ordered GaTe0.25Se0.5S0.25 (No. 156) by PBE+D3(BJ) -> orientationally averaged effective hole mass (harmonic average) 0.263 m₀, arithmetic mean of the Voigt and Reuss shear moduli 18.58 GPa, VRH-averaged elastic modulus E 46.50 GPa, elastic stiffness c11 88.74 GPa, elastic stiffness c12 23.11 GPa
ordered In0.5Al0.5N (No. 160) by MS2 -> orientationally averaged effective hole mass (harmonic average) 0.348 m₀
Tl2TeCl6 (No. 225), ε = +2% along [001], all other strain components zero by DFT (PBEsol) -> orientationally averaged effective hole mass (harmonic average) 3.767 m₀
AgScBr4 (No. 10), ε_[001] = -2.4%, uniaxial by PBE+D3(BJ) -> orientationally averaged effective hole mass (harmonic average) 1.030 m₀, ΔE vs. the undeformed cell 1.459 meV atom⁻¹, σ_uniaxial (tensile > 0) -0.658 GPa
SnPbI6, nanosheet by DFT (PBEsol) -> orientationally averaged effective hole mass (harmonic average) 1.197 m₀
HfSc2BaO6 (No. 155) by PBE+U+D3(BJ)-ATM (remark: doubtful) -> orientationally averaged effective hole mass (harmonic average) 0.944 m₀
ordered In0.5Ga1.5O3 (No. 8) by PBEsol+D3(BJ) -> orientationally averaged effective hole mass (harmonic average) 2.598 m₀
BiSbSe3 (No. 12) by r²SCAN+rVV10 -> orientationally averaged effective hole mass (harmonic average) 0.225 m₀